Q: What does PBE give for the (001) surface of Pd in Fm-3m (17.7 Å film)?
A: The γ_surf is 1.57 J m⁻².
When Pd (fcc, Fm-3m) is measured, the mean surface energy is 2.1 J/m².

Task: estimate the PBE result for NiCoSi4(101) in P4/mmm (6.2 Å thick layer) (remark: doubtful: it includes the strain energy of another functional's geometry).
Answer: γ_surf 1.25 J m⁻²

Q: What does LDA give for the (100) surface of NiCuAl in Imm2 (5.5 Å film) (remark: doubtful: it includes the strain energy of another functional's geometry)?
A: The γ_surf is 2.52 J m⁻².

Q: What does PET-OMat-S (machine-learned potential) give for the (010) surface of CoPtSi2 in Pmc21 (11.8 Å film)?
A: The γ_surf is 1.97 J m⁻².

Task: estimate the PBEsol result for RuZrN2(11-20) in R-3m (8.3 Å thick layer) (remark: doubtful: it includes the strain energy of another functional's geometry).
Answer: γ_surf 3.12 J m⁻²

Task: estimate the PBEsol result for GaAg2Ba(11-20) in R-3m (4.6 Å thick layer).
Answer: γ_surf 0.71 J m⁻²

Q: What does LDA give for the (100) surface of HfZrSi4 in Pmma (7.3 Å film) (remark: doubtful: it includes the strain energy of another functional's geometry)?
A: The γ_surf is 1.83 J m⁻².

Q: What does PBE give for the (10-10) surface of Mg3Li2Au in P-3m1 (4.0 Å film) (remark: doubtful: it includes the strain energy of another functional's geometry)?
A: The γ_surf is 0.88 J m⁻².

Task: estimate the BLYP+U result for CuO(101) in P42/mmc (5.0 Å thick layer) (remark: doubtful: it includes the strain energy of another functional's geometry).
Answer: γ_surf 0.26 J m⁻²

Q: What does revTPSS give for a (0001)-oriented surface of akimotoite (MgSiO3) in R-3 (13.7 Å thick layer) (remark: doubtful: it includes the strain energy of another functional's geometry)?
A: The γ_surf is 1.15 J m⁻².

Task: estimate the PBE+D3(BJ) result for Cd2CaP2(11-20) in P-3m1 (4.3 Å thick layer).
Answer: γ_surf 0.95 J m⁻²

Task: estimate the PBE result for the (001) surface of bcc Fe in Im-3m (5.7 Å film).
Answer: γ_surf 2.54 J m⁻²
As measured, Fe (bcc, Im-3m) has a mean surface energy of 2.1 J/m².

Task: estimate the SevenNet-l3i5 (machine-learned potential) result for the (100) surface of FeAs2 in Pnnm (13.1 Å film).
Answer: γ_surf 1.51 J m⁻²

Q: What does PBEsol give for SrCsCl3(110) in Cmcm (16.5 Å thick layer)?
A: The γ_surf is 0.27 J m⁻².

Q: What does LDA give for FeCo(010) in Cmmm (11.9 Å thick layer) (remark: doubtful: it includes the strain energy of another functional's geometry)?
A: The γ_surf is 2.88 J m⁻².

Task: estimate the PBE result for BiGaNi2(100) in Pmn21 (4.0 Å thick layer).
Answer: γ_surf 0.98 J m⁻²